{"formula": "Si(001) with an overlayer of Si₂N₂O", "case": "Si dangling bond (backed by two N and one O) with added F (charge 0; 3.2 Å into the amorphous Si2N2O from the interface; nearest its centre are F at 0.8 Å, Si at 0.8 Å and O at 1.9 Å) in a stack", "xc": "PBEsol on HSE06 geometries", "remark": "atoms' shifts narrowly missed their lab check; one small model of the interface", "initial-state N 1s binding-energy shift caused by the defect (one atom 3.4 Å from the defect's centre) [eV]": 0.06, "initial-state N 1s binding-energy shift caused by the defect (one atom 3.5 Å from the defect's centre) [eV]": 0.04, "initial-state Si 2p binding-energy shift caused by the defect (one atom 3.7 Å from the defect's centre) [eV]": 0.07, "initial-state N 1s binding-energy shift caused by the defect (one atom 3.8 Å from the defect's centre) [eV]": -0.01, "initial-state Si 2p binding-energy shift caused by the defect (one atom 3.8 Å from the defect's centre) [eV]": -0.12}
{"formula": "a-In–Ga–Zn–O with cation ratio In:Ga:Zn = 2:3:1", "case": "O atom (bonded to 3 In; 3.09 Å from the defect) at an O vacancy (charge +2; the missing O was bonded to 1 In and 2 Ga; nearest metals In at 1.9 Å, Ga at 2.5 Å, Ga at 2.6 Å, Ga at 3.0 Å and Ga at 3.3 Å)", "xc": "HSE06 on r2SCAN geometries", "remark": "such values missed their lab check; a learned potential made the glass", "quadrupole coupling C_Q of ¹⁷O [MHz]": -5.05}
{"formula": "interstitial In in amorphous Ni₅₀Ta₅₀", "case": "relaxed from the largest voids, mean over sites", "xc": "RPBE on r2SCAN geometries", "remark": "not checked against measurements; a learned potential made the glass", "solution energy (against bulk In) [eV]": 1.22, "solution energy at the easiest hop's saddle (against bulk In) [eV]": 2.88}
{"formula": "(001)-oriented polar orthorhombic ZrO₂ (space group Pca2_1) between short-circuited (111)-oriented gold electrodes", "case": "8 cation planes thick, fcc Au strained to fit the film, abrupt single-domain model, polarization counted from cubic fluorite", "xc": "LDA on r2SCAN+rVV10 geometries", "remark": "the same calculation in r2SCAN+rVV10 missed its lab check; an electrode reconstructed; includes any change in the interface's bonding", "change in the electron barrier on polarization switching (pointing away from the electrode minus toward it) [eV]": -0.16}
{"formula": "amorphous In-Ga-O with In:Ga = 3:1", "case": "O atom (bonded to 3 In and 1 Ga; 3.88 Å from the defect) at interstitial H (charge -1; as a hydroxyl; nearest metals Ga at 2.4 Å, In at 2.4 Å, In at 2.5 Å, In at 2.7 Å and In at 3.5 Å)", "xc": "LAK on r2SCAN geometries", "remark": "such values missed their lab check; a learned potential made the glass; metals trap two of the electrons, and in HSE06 such forms are almost never as stable as charge +1; includes a lasting rearrangement of the glass", "quadrupole coupling C_Q of ¹⁷O [MHz]": -2.64}
{"formula": "W₂C", "sg": "P-31m, trigonal", "case": "interstitial gallium", "xc": "DFT (r2SCAN)", "remark": "not checked against measurements", "solution energy (against bulk Ga) [eV]": 4.72}
{"formula": "gas-phase dissociative electron attachment e⁻ + PdCp(NH2) → Pd(NH2) + Cp⁻", "xc": "CCSD(T)//ωB97X-D3(BJ)", "remark": "not checked against measurements; some of this molecule's thresholds have a large triples correction", "thermochemical threshold energy at 0 K [eV]": 0.80}
{"formula": "amorphous In-Ga-O with In:Ga = 1:1", "case": "O atom (bonded to 2 In and 1 Ga; 2.61 Å from the defect) at an O vacancy (charge 0; the missing O was bonded to 1 In and 2 Ga; nearest metals Ga at 1.5 Å, In at 1.6 Å, Ga at 2.6 Å, Ga at 3.3 Å and In at 3.4 Å)", "xc": "LAK on r2SCAN geometries", "remark": "such values missed their lab check; a learned potential made the glass", "quadrupole coupling C_Q of ¹⁷O [MHz]": 4.23}
{"formula": "the reaction MoI4* → MoI3* + I* on Si-terminated Mo3Si(110) precovered with 3.7 N(CH3)2 per nm²", "case": "1.35 nm² cell", "xc": "r2SCAN+rVV10//rev-vdW-DF2", "remark": "the same calculation in rev-vdW-DF2 missed its lab check on clean surfaces' barriers; the barrier may be too high, as the path starts above the reactants' lowest state; the layer rearranges into a higher form than its reference, and a lower one may exist; the search may have missed a lower arrangement of the layer", "energy of the transition state less that on the clean surface, both relative to the gas [eV]": 2.96}
{"formula": "tetragonal SrTiO₃", "case": "silver dopant on a titanium site, net spin 1 μB at charge 0 and 2 μB at charge -1", "xc": "DD-r2SCAN", "remark": "one charge is never the lowest (negative U); depends on the cell's size; may include a distortion of the host itself; from an extrapolated curve; such barriers missed their lab check, and real ones can be far lower", "classical capture barrier from the configuration-coordinate curves (hole capture at charge -1) [eV]": 0.00}
{"formula": "Mg_4 adsorbed on C54-phase TiSi₂(001), clean surface", "case": "lowest form found, unreacted with the surface", "xc": "DFT (PBEsol)", "remark": "the same calculation in r2SCAN+rVV10 missed its lab check; rests on an intact structure that is metastable against reacting with the surface; the thin slab distorts; the surface is metastable, as it has a lower form", "binding energy per atom against isolated adatoms (positive if bound) [eV]": 0.45, "energy to detach one atom as an isolated adatom [eV]": 0.57, "energy per atom relative to the bulk metal [eV]": 0.09, "binding energy per atom against free atoms (positive if bound) [eV]": 1.63, "energy to split into adsorbed clusters of 2 and 2 atoms [eV]": 0.85}
{"formula": "alpha-quartz SiO₂", "case": "pair made of a hafnium dopant on a silicon site and an aluminum dopant on a silicon site, charge 0, C1 symmetry", "xc": "PBEsol at r2SCAN's lattice", "mean distance from Al to 4 O neighbours (for the defect's Al) [Å]": 1.741}
{"formula": "Ba,Ta-codoped polar orthorhombic HfO₂ (Pca2₁) with 3.12% Ba and 6.25% Ta on the cation sites", "case": "stress-free, one quasi-random Hf29Ta2BaO64 cell, single domain, axis 1 the long one and 3 along the polarization as counted from fluorite", "xc": "r2SCAN+rVV10", "remark": "not checked against measurements", "elastic constant C44 [GPa]": 93, "elastic constant C55 [GPa]": 93, "elastic constant C66 [GPa]": 132}
{"formula": "the aqueous cleavage of the Si-O bond of Si(OH)3-OSi(OH)3 (a cluster model of SiO2) by HF", "case": "2 further explicit waters, etchant at 1 mol/L, associative path", "xc": "PBE0-D3(BJ)/SMD//B3LYP-D4", "remark": "this method missed its lab check", "Gibbs energy of the reactant complex relative to the separated reactants (25 °C) [kJ/mol]": 4.9, "Gibbs energy of the first transition state relative to the separated reactants (Si-F forms and H transfer, 25 °C) [kJ/mol]": 57.2, "Gibbs energy of the first intermediate relative to the separated reactants (adduct, 25 °C) [kJ/mol]": 39.6, "Gibbs energy of the second intermediate relative to the separated reactants (adduct, 25 °C) [kJ/mol]": 38.9, "Gibbs energy of the third transition state relative to the separated reactants (Si-O breaks, 25 °C) [kJ/mol]": 40.6, "Gibbs energy of the product complex relative to the separated reactants (25 °C) [kJ/mol]": 5.1}
{"formula": "transition state of the gas-phase protolysis Ru(MeCp)2 + N2H4 → Ru(NH2NH)(MeCp) + MeCpH", "case": "singlet path; MeCpH: 1-methylcyclopentadiene", "xc": "ωB97X-D3(BJ)", "magnitude of the imaginary frequency [cm-1]": 1544, "total Hirshfeld charge on the first reactant's atoms [e]": -0.15}
{"formula": "underdense amorphous InGaZnO₄ of density 4.75 g/cm³", "case": "Zn atom (neighbours O at 1.96, 2.00, 2.01 and 2.02 Å; nearest metal Zn at 2.87 Å; 3.45 Å from the defect) at an O vacancy holding one H (charge 0; as H on metal; the missing O was bonded to 2 In and 1 Zn; nearest metals In at 2.1 Å, Zn at 2.5 Å, In at 2.5 Å, Zn at 2.6 Å and Zn at 3.7 Å)", "xc": "HSE06 on r2SCAN geometries", "remark": "not checked against measurements; a learned potential made the glass; the isotropic part lacks core polarization; this form is never the stable one in HSE06", "isotropic ⁶⁷Zn hyperfine coupling [MHz]": 9.7, "principal ⁶⁷Zn hyperfine value (smallest in size) [MHz]": 9.0, "principal ⁶⁷Zn hyperfine value (middle in size) [MHz]": 9.2, "principal ⁶⁷Zn hyperfine value (largest in size) [MHz]": 10.8}
{"formula": "diamond-cubic Ge", "sg": "Fd-3m, cubic", "case": "pair made of antimony on a lattice site and gallium on a lattice site, at the measured lattice, charge 0, atom: Ge with 1 Ga at 2.41 Å and 3 Ge at 2.44 Å, 2.4 Å from the defect", "xc": "DFT (r2SCAN)", "Bader charge of Ge (ground state) [e]": -0.09, "change in the Bader charge of Ge (from the perfect crystal) [e]": -0.09}
{"formula": "alpha-Al₂O₃", "sg": "R-3c, rhombohedral", "case": "magnesium dopant on an aluminum site, charge +1, spin 1, about C1 symmetry, nucleus: O with 4 Al at 1.88 to 2.04 Å, 7.21 Å from the atom with the most spin", "xc": "DD-PBE0 on HSE06 geometries", "isotropic ¹⁷O hyperfine coupling a [MHz]": -12.7, "axial ¹⁷O hyperfine coupling b (A∥ = a + 2b) [MHz]": -13.9, "quadrupole coupling eQVzz/h of ¹⁷O [MHz]": -1.06, "net spin on the atom (in its Voronoi cell) [electrons]": 0.158}
{"formula": "wurtzite-phase AlN in which arsenic occupies 8.33% of the anion positions", "case": "stress-free, Al48N44As4 cell, lowest unconstrained path found for polarization reversal in 48 formula units", "xc": "DFT (PBEsol)", "remark": "not checked against measurements", "switching barrier [meV per formula unit]": 82.5}
{"formula": "ferroelectric Pca2_1 ZrO₂(001) film sandwiched between O-terminated RuO₂(100) electrodes under short-circuit conditions", "case": "8 cation planes thick, rutile RuO2 strained to fit the film, abrupt single-domain model, polarization counted from cubic fluorite, polarized from bottom to top, with one O moved from the film's outermost layer into the electrode at the bottom interface, one per 80 Å², neutral cell, planes counted from the interface that the polarization points away from", "xc": "r2SCAN+rVV10", "remark": "not checked against measurements; an electrode reconstructed; the film's middle turned into the tetragonal phase", "mean cation Bader charge in cation plane 1 [e]": 2.65, "mean cation Bader charge in cation plane 2 [e]": 2.68, "mean cation Bader charge in cation plane 3 [e]": 2.68, "mean cation Bader charge in cation plane 4 [e]": 2.68, "mean cation Bader charge in cation plane 5 [e]": 2.68, "mean cation Bader charge in cation plane 6 [e]": 2.68}
{"formula": "a-In–Ga–Zn–O with cation ratio In:Ga:Zn = 3:1:1", "case": "O atom (bonded to 3 In and 1 Zn at 2.10 to 2.23 Å), defect-free, quenched sample 8", "xc": "r2SCAN with semicore states", "remark": "such values missed their lab check; a learned potential made the glass", "quadrupole coupling C_Q of ¹⁷O [MHz]": -2.60}
{"formula": "adsorbate-free InP(111)A in its (2×2) phase", "case": "reaction H2S(g) → SH* + H* (dissociative adsorption; SH goes to the In atom and H to the P atom) at two bonded surface atoms (bare In and bare P), 1.80 nm² cell", "xc": "rev-vdW-DF2//r2SCAN+rVV10", "remark": "not checked against measurements", "adsorption energy before reaction (negative if bound) [eV]": -0.37, "reaction energy (from the separated reactants to the product) [eV]": -0.83}
{"formula": "amorphous In-Zn-O with In:Zn = 1:1", "case": "O atom (bonded to 2 In and 2 Zn at 2.01 to 2.36 Å), defect-free, quenched sample 5", "xc": "r2SCAN with semicore states", "remark": "such values missed their lab check; a learned potential made the glass", "quadrupole coupling C_Q of ¹⁷O [MHz]": 2.08}
{"formula": "interstitial N transport along the Σ5 (210)[001] symmetric tilt grain boundary of CsCl-prototype NiAl", "xc": "RPBE", "remark": "not checked against measurements", "migration barrier (along [001]) [eV]": 0.63, "migration barrier (along [1-20]) [eV]": 1.69, "migration barrier in the easiest direction minus the bulk's [eV]": 0.23, "migration barrier in the easiest direction minus the bulk's, plus the segregation energy [eV]": -1.41}
{"formula": "ZB Al₀.₇₅Sc₀.₂₅N containing 4.17% calcium and 4.17% silicon (cation basis)", "case": "stress-free, one quasi-random Al32Sc12Si2Ca2N48 cell", "xc": "DFT (r2SCAN)", "remark": "not checked against measurements", "energy relative to the wurtzite phase [meV per formula unit]": 124.1}
{"formula": "clean hexagonal La₂O₃(0001)", "case": "C atom (bonded to H, 2 C and Hf; one of 5 alike) of intact adsorbed HfCp(NMe2)3, coverage 0.83 per nm²", "xc": "r2SCAN on r2SCAN+rVV10 geometries", "Bader charge of C (ground state) [e]": -0.15, "range of the initial-state C 1s shifts over the like atoms (highest less lowest) [eV]": 0.12}
{"formula": "a-GeS₂", "case": "one Xe atom, at one cell's bottleneck, centred 2.39 Å from the nearest atom of the undisturbed glass, closest contact Xe to S 3.21 Å", "xc": "transition-state theory on r2SCAN+rVV10", "remark": "not checked against measurements; a learned potential made the glass; the top is approximate, as no saddle converged; uncertain by an order of magnitude or more; a real film may be far more permeable", "log10 of the permeability in mol/(m s Pa) (that cell's, dilute gas, 25 °C)": -29.9, "log10 of the permeability in mol/(m s Pa) (that cell's, dilute gas, 200 °C)": -24.1, "log10 of the permeability in mol/(m s Pa) (that cell's, dilute gas, 400 °C)": -21.2}
{"formula": "MoCl₅-adsorbed hydroxylated bixbyite Y₂O₃ (111) surface, 3.1 bridging OH groups/nm²", "case": "coverage 0.52 per nm², intact", "xc": "HSE06-D3//r2SCAN+rVV10", "remark": "not checked against measurements; at best metastable, as a reacted form is lower in r2SCAN+rVV10; a bond of the surface opens", "adsorption energy (negative if bound) [eV]": -4.27}
{"formula": "single Au adatom on Al(111) with both in-plane lattice constants reduced by 1.5%", "xc": "r2SCAN+rVV10", "remark": "this method missed its lab check on metal adatoms", "adsorption energy from the free atom (negative if bound) [eV]": -3.634}
{"formula": "Au", "sg": "Fm-3m, cubic", "case": "titanium diffusion via vacancies, on Au's site, paired with a vacancy of Au", "xc": "DFT (r2SCAN)", "Bader charge of Ti (in the lowest state) [e]": 1.63, "magnetic moment of Ti (in the lowest state) [μB]": 0.73, "relaxation volume (in the lowest state) [Å³]": -7.8, "shortest Ti-Au distance (in the lowest state) [Å]": 2.84}
{"formula": "bare Cu₂O(111) surface", "case": "surface Cu atom (bonded to O, and to N of the adsorbate; 0.3 Å below the adsorbate-free surface's top heavy atom) beside reacted SiH2(NHtBu)2 (split into C8H21N2Si (on Cu and O) and OH (with O from the slab, with no bond to the surface)), coverage 0.81 per nm²", "xc": "HSE06 ΔSCF on r2SCAN+rVV10 geometries", "remark": "its lab check passed, but had no case like this; another termination may be more stable; the surface is metastable, as it has a lower form; includes a rearrangement of the slab; other products may be lower; less sure for a transition metal in a compound", "core-level Cu 2p3/2 binding-energy shift (relative to the substrate's own line) [eV]": 0.33}
{"formula": "Si-doped Zn₂SnO₄ (P₄₁₂₂), 6.25% Si_Zn, 1.5×10²¹ cm⁻³", "case": "periodic array of neutral dopants, site beside 4 O, at the undoped r2SCAN lattice, site symmetry 2, no spin-orbit coupling", "xc": "DFT (r2SCAN)", "remark": "the same calculation in HSE06 missed its lab check; another form is close in energy, and other methods may prefer it", "Fermi level above the valence band edge [eV]": 3.745, "rise of the absorption edge [eV]": 1.739, "optical effective mass of the electrons [m_e]": 0.618, "unscreened plasma energy [eV]": 2.62}